Simulation summary

formula	space group	theory	remark	result
Si1 Te1	Cmc2_1, #36	r²SCAN+rVV10	-	bulk elastic modulus 28 GPa
film of cubic Ag3PO4 (110) on cubic TiPtSn (110)	-	r²SCAN+rVV10 with HSE06 band edges	-	valence band offset E_v(Ag3PO4) − E_v(TiPtSn) -1.19 eV; conduction band offset E_c(Ag3PO4) − E_c(TiPtSn) -0.625 eV
Ge1 V1	P2_13, #198	r2SCAN meta-GGA	-	net spin moment 0.00 μB per atom
Re on InAs(110)	-	r2SCAN meta-GGA	-	interface energy per unit area 1.40 J/m2
amorphous Ta0.6Al0.4O2.1 on GaN	-	dielectric-dependent PBE0	a learned potential made the glass	calculated gate dielectric bandgap 6.37 eV
Au1 Ta1(101) surface	P4/mmm, #123	RPBE	-	ΔE_O (RPBE) -1.94 eV
AuNb in contact with a-SiO2	-	r2SCAN meta-GGA	a learned potential made the glass	eWF 4.34 eV; Φ_m,vac (separated metal slab) 4.45 eV; ideal work of separation with unrelaxed surfaces 0.295 J/m2
film of orthorhombic PbZrO3 (001) on cubic ScNiSb (100)	-	r²SCAN+rVV10 with HSE06 band edges	-	valence band offset E_v(PbZrO3) − E_v(ScNiSb) -3.25 eV; conduction band offset E_c(PbZrO3) − E_c(ScNiSb) -0.0771 eV
film of cubic GaSb (110) on orthorhombic La2TiO5 (001)	-	r²SCAN+rVV10 with HSE06 band edges	-	valence band offset E_v(GaSb) − E_v(La2TiO5) 2.92 eV; conduction band offset E_c(GaSb) − E_c(La2TiO5) -1.56 eV
Fm-3m NiSi2(110) on Fm-3m RbI(100)	-	r²SCAN+rVV10	this method failed a lab check: work of separation	work of separation per unit area 0.339 J/m2
Cd3Ru in contact with a-ZrO2	-	r2SCAN meta-GGA	a learned potential made the glass; this method failed a lab check: effective work function on HfO₂	eWF 3.83 eV
cubic BaSe (100) covered by tetragonal ZnGeP2 (100)	-	r²SCAN+rVV10	-	work of separation per unit area 0.566 J/m2; minimum interfacial distance 2.41 Å; interface dipole 1.13 eV